Calculated properties

Q: What does PBE0-D3(BJ)/SMD//B3LYP-D4 give for the aqueous cleavage of the Ge-F bond of [GeF5-F]²⁻ by water (3 further explicit waters, in pure water, dissociative path) (remark: this method missed its lab check; the change with temperature is unreliable; continuum solvation is poor at so high a charge)?
A: The log10 of the Eyring rate per bond in s⁻¹ (80 °C, in pure water) is -1.3 and the log10 of the Eyring rate per bond in s⁻¹ (160 °C, in pure water) is 0.0.

Task: estimate the LAK on r²SCAN geometries result for an H atom (of a hydroxyl; nearest O at 0.983 and 1.86 Å; its O has Ga at 1.88 Å (which has 4 O), Zn at 1.99 Å (3 O)) at an O vacancy holding two H (charge +2; as one H on metal and a hydroxyl; the missing O was bonded to 2 In and 2 Zn; nearest metals Zn at 1.8 Å, In at 2.1 Å, In at 2.4 Å, Zn at 3.0 Å and Ga at 3.4 Å) in amorphous phase of In-Ga-Zn-O with 1:1:2 cation stoichiometry (remark: such values missed their lab check, which had only other elements; a learned potential made the glass).
Answer: quadrupole coupling C_Q of ²H 0.241 MHz and field-gradient asymmetry η 0.07